First-principles data

| compound | system | functional | remark | kt² [%] |
|---|---|---|---|---|
| GaN (wurtzite), La content 8.33% of cation sites | (0001) film, +2% biaxial strain, one Ga₄₄La₄N₄₈ SQS | DFT-LDA | not checked against measurements | 4.1 |
| w-AlN:B with B at 25% of cation sites, located in every other (0001) cation plane | fully relaxed Al₃₆B₁₂N₄₈ supercell | r2SCAN meta-GGA | the same calculation in r2SCAN+rVV10 missed its lab check | 5.6 |
| wurtzite GaN with Yb on 25% of the cation sites | stress-free, one quasi-random Ga36Yb12N48 cell | HSE06 hybrid DFT | not checked against measurements | 8.0 |
| AlN (wurtzite), B content 16.7% of cation sites | (0001) film, -3% biaxial strain, one Al₄₀B₈N₄₈ SQS | DFT (PBEsol) | the same calculation in r2SCAN+rVV10 missed its lab check; linear only in small strains; functionals disagree widely | 1.6 |
| wurtzite ZnO with Li on 8.33% of the cation sites and compensating vacancies on 4.17% of the O sites | 0 GPa, Zn₄₄Li₄O₄₆ quasirandom supercell, single configuration | DFT-LDA | not checked against measurements | 8.9 |
| GaN (wurtzite), Sc content 4.17% of cation sites | 0 GPa, Ga₄₆Sc₂N₄₈ quasirandom supercell, single configuration | DFT (PBEsol) | not checked against measurements | 1.8 |
| Ga-Y co-doped wurtzite AlN with 4.17% Ga and 4.17% Y on the cation sites | 0 GPa, Al₄₄Ga₂Y₂N₄₈ quasirandom supercell, single configuration | r2SCAN meta-GGA | the same calculation in r2SCAN+rVV10 missed its lab check | 6.8 |
| Li-Si co-doped wurtzite GaN with 4.17% Li and 8.33% Si on the cation sites | 0 GPa, Ga₄₂Si₄Li₂N₄₈ quasirandom supercell, single configuration | r2SCAN meta-GGA | not checked against measurements | 1.5 |
| Zn-Zr co-doped wurtzite GaN with 4.17% Zn and 4.17% Zr on the cation sites | 0 GPa, Ga₄₄Zn₂Zr₂N₄₈ quasirandom supercell, single configuration | HSE06 hybrid DFT | not checked against measurements | 2.2 |
| wurtzite AlN with In on 8.33% of the cation sites and Lu on 8.33% of the cation sites | stress-free, one quasi-random Al40In4Lu4N48 cell | DFT-LDA | the same calculation in r2SCAN+rVV10 missed its lab check | 8.6 |
| Ga₀.₇₅Sc₀.₂₅N (wurtzite), Gd content 2.08% of cation sites | 0 GPa, Ga₃₅Sc₁₂GdN₄₈ quasirandom supercell, single configuration | r2SCAN+rVV10 | not checked against measurements | 7.8 |
| wz-Zn₀.₆₇Mg₀.₃₃O with Ce and compensating vacancies on 4.17% and 4.17% of the cation lattice sites, respectively | 0 GPa, Zn₂₈Mg₁₆Ce₂O₄₈ quasirandom supercell, single configuration | HSE06 hybrid DFT | not checked against measurements | 12.8 |